DFT results

With ωB97M-V/SMD//B3LYP-D4, we obtain for the first transition state in the aqueous cleavage of the Ti-N bond of Ti(NH2)3-NHTi(NH2)3 (a cluster model of a nitrogen-rich nitride of Ti) by H2O2 (keeping its O-O bond) (3 further explicit waters, etchant at 1 mol/L, a path on which the metal first binds the new group; at this point: Ti-O forms) a Ti-N Wiberg bond order (bond to the leaving group) of 0.47, an intrinsic atomic orbital charge on the central Ti of 1.28 e, an intrinsic atomic orbital charge on the leaving N of -0.93 e and a Ti-O Wiberg bond order (forming bond) of 0.04.

Calculations on the intermediate in the aqueous cleavage of the Ti-N bond of Ti(NH2)3-NHTi(NH2)3 (a cluster model of a nitrogen-rich nitride of Ti) by HF with H3O⁺ (3 further explicit waters, etchant at 1 mol/L, its parts already together, a path on which the metal first binds the new group; at this point: with the bond whole and a new group other than water on the metal) with ωB97M-V/SMD//B3LYP-D4 yield a Ti-N Wiberg bond order (bond to the leaving group) of 0.51, an intrinsic atomic orbital charge on the central Ti of 1.41 e and an intrinsic atomic orbital charge on the leaving N of -0.92 e.

With ωB97M-V/SMD//B3LYP-D4, we obtain for the second transition state in the aqueous cleavage of the Ti-N bond of TiF3-NHTi(OH)3 (a cluster model of the oxidised surface of a nitride of Ti) by H2O2 (keeping its O-O bond) (3 further explicit waters, etchant at 1 mol/L, a path on which the metal first binds the new group; at this point: H transfer) a Ti-N Wiberg bond order (bond to the leaving group) of 0.41, an intrinsic atomic orbital charge on the central Ti of 1.60 e and an intrinsic atomic orbital charge on the leaving N of -0.92 e.